Simulation summary

formula	space group	system	method	remark	result	expt.
TiNbRu₄Al₂	P4/mmm, No. 123	superlattice period 2 + 2	PW91	doubtful: the k-mesh, or the interpolation on it, may be too coarse	electronic DOS in a window of about ±0.4 eV centered on the Fermi energy 0.452 states/eV per atom	-
Hg₂TeSe	P3m1, No. 156	-	PBE	-	atomic volume 34.2 Å³ per atom	-
AgCuNiSn	Pm, No. 6	superlattice period 4 + 4	MACE-MPA-0 (machine-learned potential)	-	ΔE_f 0.03 eV per atom	-
TaS₂ (tantalum disulfide)	-	isolated sheet, bilayer, parallel stacking, S above subsurface S	LDA (VWN)	-	electronic DOS in a window of about ±0.2 eV centered on the Fermi energy 0.500 states/eV per atom	-
Ba₄BiSb	I4mm, No. 107	superlattice period 1 + 1	PET-OMAD-S (machine-learned potential)	-	isotropic shear modulus μ (Hill approximation) 13.93 GPa; E_Hill 34.77 GPa; largest normal-mode wavenumber at the simulation cell's Brillouin-zone center 98.93 1/cm; Poisson's ratio ν_H in the Hill approximation 0.248; longitudinal wave speed c_L in a polycrystal 2.684 km/s; polycrystalline shear wave velocity 1.554 km/s	-
MoWSe₂Te₂	P6̄m2, No. 187	superlattice period 1 + 1	r2SCAN	doubtful: it includes the strain energy of another functional's geometry	ΔE_f -0.38 eV per atom	-
Pb₂HfTiN₄	Pmc2₁, No. 26	superlattice period 2 + 2	PBEsol	-	atomic volume 16.7 Å³ per atom	-
CuNiInSb	P2₁, No. 4	superlattice period 2 + 2	PBEsol	-	electronic DOS in a window of about ±0.4 eV centered on the Fermi energy 0.414 states/eV per atom	-
In₂GaSb₃	I4̄m2, No. 119	-	PBE	-	atomic volume 34.3 Å³ per atom	-
BiSbSeTe₂	-	isolated sheet, double layer, interlayer rotation 180°, Te at the Se top site	r2SCAN+D3(BJ)	-	interlayer binding energy of the bilayer 0.308 J/m^2	-
SnGeO4	Cmmm	1 + 1 superlattice	PET-OMat-S (machine-learned potential)	-	atomic volume 11.2 Å³ per atom	-
HfCrCN	P3m1	-	PBEsol	not the ground state	crystallographic density D_x 10.07 g/cm³; mean nearest-neighbour (NN) spacing 2.137 Å; lattice constant a 3.027 Å; cell parameter along the c axis 5.331 Å; average distance between Hf and its 6 nearest neighbours 2.265 Å	-
Sb₂SSeI₂	Pmn2₁, No. 31	-	PET-MAD-S 1.6+D3(BJ) (machine-learned potential)	-	ΔE_f -0.51 eV per atom	-
HfS₂ (hafnium disulfide)	-	isolated sheet, two monolayers in the same orientation, sulfur above hafnium	HSE06@PBE	-	computed band gap 1.93 eV	-
BiSbSe₃	-	isolated sheet, double layer, interlayer rotation 180°, Se at the Sb top site	PBE+D3(BJ)	-	lattice constant a 4.062 Å; mean nearest-neighbour (NN) spacing 2.858 Å; distance between the outermost atomic planes 16.59 Å; centre-to-centre interlayer spacing 9.622 Å	-
Ti2Zr2SiGe	C2/m	2 + 2 superlattice	r2SCAN	-	atomic volume 18.1 Å³ per atom	-
InGaS₂	-	isolated sheet, double layer, 180° relative rotation, S facing a hollow of the other layer	LDA	doubtful	valence band maximum below the vacuum level 6.38 eV	-
C (carbon)	-	isolated sheet, bilayer, 0° twist, C at the hollow site	rev-vdW-DF2	-	interlayer binding energy of the bilayer 0.332 J/m^2	-
Pt₃PdGe₄	Pm, No. 6	-	PET-OMat-S (machine-learned potential)	-	B_0 137 GPa	-
PtAg2Au2	P2/c	2 + 2 superlattice	EAM (force field)	-	atomic volume 16.3 Å³ per atom	-
KTaO₃ (potassium tantalate)	Amm2, No. 38	-	PBE	-	crystallographic density D_x 6.795 g/cm³; mean nearest-neighbour (NN) spacing 2.149 Å; lattice constant a 4.026 Å; lattice parameter b 5.703 Å; cell parameter along the c axis 5.705 Å; average distance between Ta and its 6 nearest neighbours 2.016 Å	KTaO3 (perovskite, Pm-3m): density 6.97 g/cm³
YBiSc₂O₆	P6̄m2, No. 187	superlattice period 2 + 2	MACE-MPA-0 (machine-learned potential)	-	B_0 134 GPa	-
CdZnTe2	P3m1	-	PBEsol	-	computed band gap 0.70 eV	-
HfNbC₂	P6̄m2, No. 187	-	MACE-MPA-0 (machine-learned potential)	-	elastic tensor component C44 110.4 GPa; largest normal-mode wavenumber at the simulation cell's Brillouin-zone center 498.9 1/cm	-